A Ga atom (neighbours O at 1.84, 1.85 and 1.86 Å; H at 1.58 Å; nearest metal Ga at 3.00 Å; 1.58 Å from the defect) at interstitial H (charge -1; as H on metal; nearest metals Ga at 1.6 Å, Zn at 1.9 Å, Ga at 3.0 Å, Ga at 3.2 Å and Ga at 3.2 Å) in amorphous Ga-Zn-O with Ga:Zn = 5:1 was studied in LAK on r2SCAN geometries (remark: such values missed their lab check; a learned potential made the glass; usually not the lowest form at this charge), where its gallium-71 quadrupolar coupling C_Q equals -5.0 MHz and its quadrupolar asymmetry equals 0.89.
Within PBEsol on HSE06 geometries, a nearest-neighbor N$_\text{O}$–Na$_\text{Mg}$ pair in MgO (charge 0, spin 1, about C2v symmetry, nucleus: Na with 5 O at 2.15 to 2.22 Å and 1 N at 2.24 Å, part of the defect, 2.24 Å from the atom with the most spin) is found to have a ²³Na quadrupolar coupling constant C$_{Q}$ of 1.25 MHz and an atomic spin population (Voronoi partitioning) of 0.021 electrons.
An O atom (bonded to 4 Zn; 3.06 Å from the defect) at an O vacancy (charge +2; the missing O was bonded to 2 Ga and 1 Zn; nearest metals Zn at 2.3 Å, Ga at 2.9 Å, Ga at 2.9 Å, Zn at 3.0 Å and Zn at 3.2 Å) in amorphous Ga-Zn-O with Ga:Zn = 1:5 was studied in r2SCAN (remark: such values missed their lab check; a learned potential made the glass; includes a lasting rearrangement of the glass), where its ¹⁷O quadrupole coupling C_Q (eQV_zz/h) equals 2.48 MHz and its quadrupolar asymmetry equals 0.71.
Within r2SCAN, an O atom (bonded to 2 In and 2 Zn; 3.89 Å from the defect) at interstitial H (charge -1; as a hydroxyl; nearest metals Zn at 2.5 Å, Zn at 2.6 Å, Zn at 2.7 Å, In at 2.9 Å and Zn at 3.2 Å) in amorphous In-Zn-O with In:Zn = 1:1 (remark: not checked against measurements; a learned potential made the glass; it may ionize in a larger cell; metals trap two of the electrons, and in HSE06 such forms are almost never as stable as charge +1; without the cell's charged background, about 0.2 eV higher per unit of positive charge; with the core hole its sign may differ) is found to have an O 1s XPS binding energy shift (initial-state approximation) referenced to the mean of all O sites in the defect-free film of 0.15 eV and an initial-state O 1s core-level binding energy shift relative to the same atom in the defect-free structure of 0.09 eV.
Within LAK on r2SCAN geometries, an O atom (bonded to 1 In, 1 Ga and 1 Zn; 2.77 Å from the defect) at interstitial H (charge +1; as a hydroxyl; nearest metals Ga at 2.3 Å, Zn at 2.3 Å, Ga at 2.4 Å, Ga at 2.5 Å and In at 2.8 Å) in amorphous In-Ga-Zn oxide (In:Ga:Zn = 1:4:1) (remark: such values missed their lab check; a learned potential made the glass) is found to have a ¹⁷O quadrupole coupling C_Q (eQV_zz/h) of 5.12 MHz.
Within r2SCAN, an O atom (bonded to 2 In and 1 Ga; 1.96 Å from the defect) at interstitial H (charge -1; as a hydroxyl; nearest metals Ga at 2.5 Å, Ga at 2.6 Å, In at 2.8 Å, In at 3.0 Å and In at 3.1 Å) in amorphous In-Ga-O with In:Ga = 1:2 (remark: not checked against measurements; a learned potential made the glass; metals trap two of the electrons, and in HSE06 such forms are almost never as stable as charge +1; includes a lasting rearrangement of the glass; without the cell's charged background, about 0.2 eV higher per unit of positive charge; with the core hole its sign may differ) is found to have an O 1s XPS binding energy shift (initial-state approximation) referenced to the mean of all O sites in the defect-free film of 0.44 eV and an initial-state O 1s core-level binding energy shift relative to the same atom in the defect-free structure of 0.26 eV.
Y solute in W (Im$\bar{3}$m) was studied in RPBE on r2SCAN geometries (remark: the same calculation in r2SCAN missed its lab check on differences between solutes), where its equilibrium activation energy for diffusion by the vacancy mechanism, relative to its most stable site equals 4.55 eV.
An F atom (bonded to Sn, and to 2 Cu of the surface) of intact adsorbed SnF4 on bare Cu(111) (coverage 1.14 per nm²) was studied in RPBE ΔSCF on r2SCAN+rVV10 geometries (remark: not checked against measurements; partly dissociated, with a bond stretched by over 18%), where its F 1s binding energy shift relative to F bonded to Sn in gas-phase SnF$_{4}$ (work function of the adsorbate-free surface added) equals -4.53 eV.
Within r2SCAN+rVV10, a surface O atom (bonded to H and Al, and to Hf of the adsorbate; level with the adsorbate-free surface's top heavy atom; one of 2 alike) beside intact adsorbed HfCl4 on hydroxylated α-Al2O3(0001), with 5.1 terminal OH and 5.1 bridging OH per nm² (coverage 0.73 per nm²) (remark: a bond of the surface opens) is found to have a d(O–H) of 0.97 angstrom, a d(O–Al) of 1.78 angstrom and an O–Hf bond length to the adsorbate of 2.29 angstrom.
Within DD-r2SCAN, a nearest-neighbor As$_\text{Si}$–Cl$_\text{C}$ pair in 4H-SiC (P6$_{3}$mc) (on the hexagonal site of C and the hexagonal site of Si, net spin 1 μB at charge +1 and 0 μB at charge 0) (remark: depends on the cell's size; from an extrapolated curve; such barriers missed their lab check, and real ones can be far lower) is found to have a classical h⁺ capture barrier (CCD curve crossing, q$_{initial}$ = 0) of 2.20 eV.
Within r2SCAN, an O atom (of a hydroxyl; neighbours Ga at 1.88 Å (which has 4 O), In at 2.15 Å (6 O); H at 0.988 Å; 0.99 Å from the defect) at interstitial H (charge +1; as a hydroxyl; nearest metals Ga at 2.4 Å, In at 2.5 Å, Ga at 2.5 Å, Ga at 2.8 Å and Ga at 3.0 Å) in amorphous oxide with a metal composition of In:Ga:Zn = 2:3:1 (remark: such values missed their lab check; a learned potential made the glass; includes a lasting rearrangement of the glass; the sign means little, as η is near 1) is found to have a ¹⁷O quadrupole coupling C_Q (eQV_zz/h) of -5.26 MHz and a quadrupolar asymmetry of 0.95.
An O atom (neighbours Ga at 1.84 Å (which has 4 O), Ga at 1.91 Å (4 O), Zn at 2.00 Å (4 O); 3.77 Å from the defect) at an O vacancy holding one H (charge 0; as H on metal; the missing O was bonded to 1 In, 1 Ga and 1 Zn; nearest metals Ga at 1.3 Å, Zn at 2.2 Å, In at 2.3 Å, In at 3.1 Å and Ga at 3.5 Å) in a-InGaZnO$_{4}$ obtained at a quenching rate of 270 K ps⁻¹ was studied in LAK on r2SCAN geometries (remark: a learned potential made the glass; it may ionize in a larger cell; this form is never the stable one in HSE06), where its N$_{s}$↑ − N$_{s}$↓ in the atom's PAW sphere equals 0.005 electrons and its p-projected spin density integrated over the atomic PAW sphere equals 0.032 electrons.